We ran r2SCAN on melt-quenched amorphous W49Zn29Al22 (at.%) (remark: a learned potential made the glass; some cells are partly ordered; this method failed its lab check) and found that its thermal conductivity k at 300 K is 4.16 W/mK, its electronic thermal conductivity κ_e at T = 300 K is 3.67 W/mK and its lattice thermal conductivity at 300 K is 0.48 W/mK.

When glassy Zr31Cu27Mo26N16 (at.%) is calculated with r2SCAN (remark: a learned potential made the glass; this method failed its lab check), the thermal conductivity k at 300 K is 4.54 W/mK, the electronic thermal conductivity κ_e at T = 300 K is 3.92 W/mK and the lattice thermal conductivity at 300 K is 0.63 W/mK.

When melt-quenched amorphous Zr66.7Ni33.3 (at.%) is calculated with r2SCAN (remark: a learned potential made the glass; this method failed its lab check), the thermal conductivity k at 300 K is 5.04 W/mK, the electronic thermal conductivity κ_e at T = 300 K is 4.43 W/mK and the lattice thermal conductivity at 300 K is 0.61 W/mK.

We ran r2SCAN on melt-quenched amorphous Ta52Mo38Ni10 (at.%) (remark: a learned potential made the glass; some cells are partly ordered; this method failed its lab check) and found that its thermal conductivity k at 300 K is 6.26 W/mK, its electronic thermal conductivity κ_e at T = 300 K is 5.70 W/mK and its lattice thermal conductivity at 300 K is 0.56 W/mK.